DFT results

r²SCAN gives YAl3N4 (Cm) a calculated bandgap of 2.96 eV.
HSE06 predicts that CaY2Te4 (P2/m) has a formation energy from the elements of -1.72 eV per atom.
r2SCAN+rVV10 gives Cs5Hg19 (I4/m) a shear elastic modulus of 7 GPa and a Young modulus of 18 GPa.
r²SCAN gives Ti5Ru6Al (Immm) a calculated bandgap of 0.00 eV.